[r2SCAN shifted to the HSE06 gap + spin-orbit coupling] Bi₃TiTaO₉ (space group #4): E_onset (direct absorption, α = 1/μm) = 4.11 eV, theoretical energy difference ΔE (absorption onset minus band gap) = 0.31 eV, E_onset (direct absorption, α = 10/μm) = 4.58 eV, α at 589 nm (direct transitions only) = 0.00 per μm, theoretical maximum power conversion efficiency of a 0.5 μm thick solar cell from direct absorption = 0.0 %
[r2SCAN shifted to the HSE06 gap] Sr₂EuTaO₆ (space group #148): E_onset (direct absorption, α = 1/μm) = 3.85 eV, theoretical energy difference ΔE (absorption onset minus band gap) = 0.00 eV, E_onset (direct absorption, α = 10/μm) = 3.86 eV, α at 589 nm (direct transitions only) = 0.00 per μm, theoretical maximum power conversion efficiency of a 0.5 μm thick solar cell from direct absorption = 0.2 %
[r2SCAN shifted to the HSE06 gap] Na₂BiInO₄ (space group #10): E_onset (direct absorption, α = 1/μm) = 3.30 eV, theoretical energy difference ΔE (absorption onset minus band gap) = 0.45 eV, E_onset (direct absorption, α = 10/μm) = 3.94 eV, α at 589 nm (direct transitions only) = 0.00 per μm, theoretical maximum power conversion efficiency of a 0.5 μm thick solar cell from direct absorption = 1.9 %
[r2SCAN+U shifted to the HSE06 gap] defect antifluorite Li₅FeO₄: E_onset (direct absorption, α = 1/μm) = 4.65 eV, theoretical energy difference ΔE (absorption onset minus band gap) = 0.11 eV, E_onset (direct absorption, α = 10/μm) = 5.34 eV, α at 589 nm (direct transitions only) = 0.00 per μm, theoretical maximum power conversion efficiency of a 0.5 μm thick solar cell from direct absorption = 0.0 %
[r2SCAN shifted to the HSE06 gap] Ra₃Y₂MoO₉ (space group #164): E_onset (direct absorption, α = 1/μm) = 3.48 eV, theoretical energy difference ΔE (absorption onset minus band gap) = 0.24 eV, E_onset (direct absorption, α = 10/μm) = 3.91 eV, α at 589 nm (direct transitions only) = 0.00 per μm, theoretical maximum power conversion efficiency of a 0.5 μm thick solar cell from direct absorption = 1.2 %
[r2SCAN shifted to the HSE06 gap] BaTi4O9 (space group Pmmn): E_onset (direct absorption, α = 1/μm) = 4.71 eV, theoretical energy difference ΔE (absorption onset minus band gap) = 0.28 eV, E_onset (direct absorption, α = 10/μm) = 4.88 eV, α at 589 nm (direct transitions only) = 0.00 per μm, theoretical maximum power conversion efficiency of a 0.5 μm thick solar cell from direct absorption = 0.0 %
[r2SCAN shifted to the HSE06 gap] NaCm(SO₄)₂ (space group #2): E_onset (direct absorption, α = 1/μm) = 7.09 eV, theoretical energy difference ΔE (absorption onset minus band gap) = 0.12 eV, E_onset (direct absorption, α = 10/μm) = 9.20 eV, α at 589 nm (direct transitions only) = 0.00 per μm, theoretical maximum power conversion efficiency of a 0.5 μm thick solar cell from direct absorption = 0.0 %
[r2SCAN shifted to the HSE06 gap] K2BaNpF8 (space group I-4m2): E_onset (direct absorption, α = 1/μm) = 6.93 eV, theoretical energy difference ΔE (absorption onset minus band gap) = 2.78 eV, E_onset (direct absorption, α = 10/μm) = 7.10 eV, α at 589 nm (direct transitions only) = 0.00 per μm, theoretical maximum power conversion efficiency of a 0.5 μm thick solar cell from direct absorption = 0.0 %
[r2SCAN+rVV10 shifted to the HSE06 gap] Ca₄MgSe₅ (space group #166): E_onset (direct absorption, α = 1/μm) = 3.97 eV, theoretical energy difference ΔE (absorption onset minus band gap) = 0.97 eV, E_onset (direct absorption, α = 10/μm) = 4.15 eV, α at 589 nm (direct transitions only) = 0.00 per μm, theoretical maximum power conversion efficiency of a 0.5 μm thick solar cell from direct absorption = 0.0 %
[r2SCAN+rVV10 shifted to the HSE06 gap] AgGaI3Br (space group P1): E_onset (direct absorption, α = 1/μm) = 3.54 eV, theoretical energy difference ΔE (absorption onset minus band gap) = 0.07 eV, E_onset (direct absorption, α = 10/μm) = 3.84 eV, α at 589 nm (direct transitions only) = 0.00 per μm, theoretical maximum power conversion efficiency of a 0.5 μm thick solar cell from direct absorption = 1.1 %
[r2SCAN+rVV10 shifted to the HSE06 gap] Sr₃CaBr₆Cl₂ (space group #12): E_onset (direct absorption, α = 1/μm) = 5.94 eV, theoretical energy difference ΔE (absorption onset minus band gap) = 0.15 eV, E_onset (direct absorption, α = 10/μm) = 6.47 eV, α at 589 nm (direct transitions only) = 0.00 per μm, theoretical maximum power conversion efficiency of a 0.5 μm thick solar cell from direct absorption = 0.0 %
[r2SCAN shifted to the HSE06 gap] Na₂ZnB₆O₁₁ (space group #15): E_onset (direct absorption, α = 1/μm) = 7.09 eV, theoretical energy difference ΔE (absorption onset minus band gap) = 0.38 eV, E_onset (direct absorption, α = 10/μm) = 8.05 eV, α at 589 nm (direct transitions only) = 0.00 per μm, theoretical maximum power conversion efficiency of a 0.5 μm thick solar cell from direct absorption = 0.0 %
[r2SCAN shifted to the HSE06 gap] Na₄Y₃ScS₈ (space group #166): E_onset (direct absorption, α = 1/μm) = 3.62 eV, theoretical energy difference ΔE (absorption onset minus band gap) = 0.56 eV, E_onset (direct absorption, α = 10/μm) = 3.99 eV, α at 589 nm (direct transitions only) = 0.00 per μm, theoretical maximum power conversion efficiency of a 0.5 μm thick solar cell from direct absorption = 1.2 %
[r2SCAN shifted to the HSE06 gap] Ba₂Ca(VO)₂(PO₄)₄ (space group #7): E_onset (direct absorption, α = 1/μm) = 3.33 eV, theoretical energy difference ΔE (absorption onset minus band gap) = 0.05 eV, E_onset (direct absorption, α = 10/μm) = 3.53 eV, α at 589 nm (direct transitions only) = 0.00 per μm, theoretical maximum power conversion efficiency of a 0.5 μm thick solar cell from direct absorption = 1.8 %
[r2SCAN shifted to the HSE06 gap] Ba₂Nb₂O₇ (space group #36): E_onset (direct absorption, α = 1/μm) = 4.79 eV, theoretical energy difference ΔE (absorption onset minus band gap) = 0.54 eV, E_onset (direct absorption, α = 10/μm) = 4.93 eV, α at 589 nm (direct transitions only) = 0.00 per μm, theoretical maximum power conversion efficiency of a 0.5 μm thick solar cell from direct absorption = 0.0 %
[r2SCAN+rVV10 shifted to the HSE06 gap] C₆H₆B₂O₄F₂ (space group #2): E_onset (direct absorption, α = 1/μm) = 3.85 eV, theoretical energy difference ΔE (absorption onset minus band gap) = 0.01 eV, E_onset (direct absorption, α = 10/μm) = 4.15 eV, α at 589 nm (direct transitions only) = 0.00 per μm, theoretical maximum power conversion efficiency of a 0.5 μm thick solar cell from direct absorption = 0.2 %
[r2SCAN+rVV10 shifted to the HSE06 gap] MgSb₂H₄F₁₆ (space group #2): E_onset (direct absorption, α = 1/μm) = 7.79 eV, theoretical energy difference ΔE (absorption onset minus band gap) = 0.25 eV, E_onset (direct absorption, α = 10/μm) = 8.21 eV, α at 589 nm (direct transitions only) = 0.00 per μm, theoretical maximum power conversion efficiency of a 0.5 μm thick solar cell from direct absorption = 0.0 %
[r2SCAN shifted to the HSE06 gap] Rb₂LiNd(BO₃)₂ (space group #57) (remark: 4f levels left out): E_onset (direct absorption, α = 1/μm) = 6.65 eV, theoretical energy difference ΔE (absorption onset minus band gap) = 0.60 eV, E_onset (direct absorption, α = 10/μm) = 7.53 eV, α at 589 nm (direct transitions only) = 0.00 per μm, theoretical maximum power conversion efficiency of a 0.5 μm thick solar cell from direct absorption = 0.0 %
[r2SCAN shifted to the HSE06 gap] RbCu(BF4)2 (space group R-3): E_onset (direct absorption, α = 1/μm) = 7.34 eV, theoretical energy difference ΔE (absorption onset minus band gap) = 3.00 eV, E_onset (direct absorption, α = 10/μm) = 10.82 eV, α at 589 nm (direct transitions only) = 0.00 per μm, theoretical maximum power conversion efficiency of a 0.5 μm thick solar cell from direct absorption = 0.0 %
[r2SCAN shifted to the HSE06 gap] Bi6MoO12 (space group R-3): E_onset (direct absorption, α = 1/μm) = 3.03 eV, theoretical energy difference ΔE (absorption onset minus band gap) = 0.33 eV, E_onset (direct absorption, α = 10/μm) = 3.18 eV, α at 589 nm (direct transitions only) = 0.00 per μm, theoretical maximum power conversion efficiency of a 0.5 μm thick solar cell from direct absorption = 3.9 %
[r2SCAN+rVV10 shifted to the HSE06 gap] AsOF (space group P21/c): E_onset (direct absorption, α = 1/μm) = 5.42 eV, theoretical energy difference ΔE (absorption onset minus band gap) = 0.02 eV, E_onset (direct absorption, α = 10/μm) = 5.91 eV, α at 589 nm (direct transitions only) = 0.00 per μm, theoretical maximum power conversion efficiency of a 0.5 μm thick solar cell from direct absorption = 0.0 %
[r2SCAN+rVV10 shifted to the HSE06 gap] CsNaThCl6 (space group P-31c): E_onset (direct absorption, α = 1/μm) = 6.91 eV, theoretical energy difference ΔE (absorption onset minus band gap) = 0.11 eV, E_onset (direct absorption, α = 10/μm) = 6.99 eV, α at 589 nm (direct transitions only) = 0.00 per μm, theoretical maximum power conversion efficiency of a 0.5 μm thick solar cell from direct absorption = 0.0 %
[r2SCAN shifted to the HSE06 gap] CsCe(SeO₄)₂ (space group #147): E_onset (direct absorption, α = 1/μm) = 6.22 eV, theoretical energy difference ΔE (absorption onset minus band gap) = 2.26 eV, E_onset (direct absorption, α = 10/μm) = 8.45 eV, α at 589 nm (direct transitions only) = 0.00 per μm, theoretical maximum power conversion efficiency of a 0.5 μm thick solar cell from direct absorption = 0.0 %
[r2SCAN+U shifted to the HSE06 gap] BaLaCoTaO₆ (space group #8): E_onset (direct absorption, α = 1/μm) = 4.34 eV, theoretical energy difference ΔE (absorption onset minus band gap) = 0.33 eV, E_onset (direct absorption, α = 10/μm) = 5.09 eV, α at 589 nm (direct transitions only) = 0.00 per μm, theoretical maximum power conversion efficiency of a 0.5 μm thick solar cell from direct absorption = 0.0 %
[r2SCAN+U+rVV10 shifted to the HSE06 gap] Tl2MnSnCl6 (space group R-3): E_onset (direct absorption, α = 1/μm) = 3.74 eV, theoretical energy difference ΔE (absorption onset minus band gap) = 0.41 eV, E_onset (direct absorption, α = 10/μm) = 4.05 eV, α at 589 nm (direct transitions only) = 0.00 per μm, theoretical maximum power conversion efficiency of a 0.5 μm thick solar cell from direct absorption = 0.7 %
[r2SCAN shifted to the HSE06 gap] RbBiF₆ (space group #132): E_onset (direct absorption, α = 1/μm) = 5.66 eV, theoretical energy difference ΔE (absorption onset minus band gap) = 0.19 eV, E_onset (direct absorption, α = 10/μm) = 5.93 eV, α at 589 nm (direct transitions only) = 0.00 per μm, theoretical maximum power conversion efficiency of a 0.5 μm thick solar cell from direct absorption = 0.0 %
[r2SCAN+U shifted to the HSE06 gap] SrMn(BO3)2 (space group R-3): E_onset (direct absorption, α = 1/μm) = 3.73 eV, theoretical energy difference ΔE (absorption onset minus band gap) = 0.03 eV, E_onset (direct absorption, α = 10/μm) = 3.74 eV, α at 589 nm (direct transitions only) = 0.00 per μm, theoretical maximum power conversion efficiency of a 0.5 μm thick solar cell from direct absorption = 0.5 %
[r2SCAN+rVV10 shifted to the HSE06 gap] CmHBr₂ (space group #194): E_onset (direct absorption, α = 1/μm) = 4.53 eV, theoretical energy difference ΔE (absorption onset minus band gap) = 0.08 eV, E_onset (direct absorption, α = 10/μm) = 4.71 eV, α at 589 nm (direct transitions only) = 0.00 per μm, theoretical maximum power conversion efficiency of a 0.5 μm thick solar cell from direct absorption = 0.0 %
[r2SCAN+U shifted to the HSE06 gap] CsFeGaF6 (space group C2): E_onset (direct absorption, α = 1/μm) = 7.17 eV, theoretical energy difference ΔE (absorption onset minus band gap) = 3.56 eV, E_onset (direct absorption, α = 10/μm) = 8.14 eV, α at 589 nm (direct transitions only) = 0.00 per μm, theoretical maximum power conversion efficiency of a 0.5 μm thick solar cell from direct absorption = 0.0 %
[r2SCAN+rVV10 shifted to the HSE06 gap] NaCa₂InCl₈ (space group #10): E_onset (direct absorption, α = 1/μm) = 4.88 eV, theoretical energy difference ΔE (absorption onset minus band gap) = 0.12 eV, E_onset (direct absorption, α = 10/μm) = 5.40 eV, α at 589 nm (direct transitions only) = 0.00 per μm, theoretical maximum power conversion efficiency of a 0.5 μm thick solar cell from direct absorption = 0.0 %
[r2SCAN+U shifted to the HSE06 gap] FeMoO₄Cl (space group #129): E_onset (direct absorption, α = 1/μm) = 3.50 eV, theoretical energy difference ΔE (absorption onset minus band gap) = 0.05 eV, E_onset (direct absorption, α = 10/μm) = 3.72 eV, α at 589 nm (direct transitions only) = 0.00 per μm, theoretical maximum power conversion efficiency of a 0.5 μm thick solar cell from direct absorption = 1.3 %
[r2SCAN+rVV10 shifted to the HSE06 gap] C11H11NO6 (space group P-1): E_onset (direct absorption, α = 1/μm) = 3.90 eV, theoretical energy difference ΔE (absorption onset minus band gap) = 0.01 eV, E_onset (direct absorption, α = 10/μm) = 4.00 eV, α at 589 nm (direct transitions only) = 0.00 per μm, theoretical maximum power conversion efficiency of a 0.5 μm thick solar cell from direct absorption = 0.1 %